Calculated properties

formula	symmetry	theory	remark	result
ScAlN2(110) [Pmc2_1] [wurtzite (10-10)] covered by Ti3Se4(10-10) [P6_3/m]	-	r2SCAN+rVV10	this method failed a lab check: work of separation	ideal work of separation 1.94 J/m²
AlAs/In0.25Ga0.75As0.5P0.5 heterojunction, pseudomorphic on GaAs(001)	-	HSE06+SOC	-	barrier height for electrons going from AlAs to In0.25Ga0.75As0.5P0.5 -0.0587 eV; barrier height for holes going from AlAs to In0.25Ga0.75As0.5P0.5 -0.356 eV; theoretical Eg(AlAs) 1.97 eV; theoretical Eg(In0.25Ga0.75As0.5P0.5) 1.56 eV
Ca(111)–bixbyite-structured Sc2O3(110) interface	-	r2SCAN+rVV10 with HSE06 band edges	-	φBn 1.06 eV
ZnTe(100) [F-43m] covered by TiPtGe(100) [F-43m], lattice match 2	-	r2SCAN+rVV10	-	ideal work of separation 1.99 J/m²; shortest interatomic distance across the interface 2.60 angstrom; interface dipole potential step ΔV 0.364 eV
BeO(0001)B [P6_3mc] covered by LaAlO3(0001) [R-3c], lattice match 2	-	r2SCAN+rVV10	-	ideal work of separation 1.91 J/m²; shortest interatomic distance across the interface 1.54 angstrom; interface dipole potential step ΔV -0.792 eV
Pbam PbZrO3(001) on P4mm BaTiO3(110), fit 2	-	r2SCAN+rVV10	-	ideal work of separation 1.21 J/m²; shortest interatomic distance across the interface 2.11 angstrom; interface dipole potential step ΔV 0.663 eV
La2Zr2O7(110) [Fd-3m] covered by Pd(110) [Fm-3m]	-	r2SCAN+rVV10	-	shortest interatomic distance across the interface 2.02 angstrom; interface dipole potential step ΔV 1.36 eV
Fm-3m SrCl2(111) on P63/mmc MgMoN2(0001)	-	r2SCAN+rVV10 with HSE06 band edges	-	barrier height for holes going from SrCl2 to MgMoN2 -5.47 eV; barrier height for electrons going from MgMoN2 to SrCl2 -0.103 eV
Ccce AuSn4(010) on P4/mmm TiAl(110)	-	r2SCAN+rVV10	-	ideal work of separation 1.94 J/m²; shortest interatomic distance across the interface 2.67 angstrom; Φ(AuSn4) − Φ(TiAl) -0.0403 eV
LaMg2(111) [Fd-3m] covered by Al(111) [Fm-3m]	-	r2SCAN+rVV10	-	ideal work of separation 1.98 J/m²; shortest interatomic distance across the interface 2.81 angstrom; Φ(Al) − Φ(LaMg2) 1.02 eV
Zr3GeO8(001) [I-42m] covered by Zr(10-10) [P6_3/mmc]	-	r2SCAN+rVV10	this method failed a lab check: work of separation	ideal work of separation 3.91 J/m²
A15 Mo3Al	Pm-3n	DFT-r2SCAN	-	bulk modulus B0 236 GPa